{"formula": "Mo", "sg": "Im-3m", "case": "interstitial H, 108-site supercell", "xc": "DFT-r2SCAN", "highest principal value of the elastic dipole tensor [eV]": 5.4}
{"formula": "CuAl2", "sg": "I4/mcm, tetragonal", "case": "Ti substituting for Al, theta-phase crystal structure, 96 atomic sites per supercell", "xc": "DFT-r2SCAN", "highest principal value of the elastic dipole tensor [eV]": 2.4}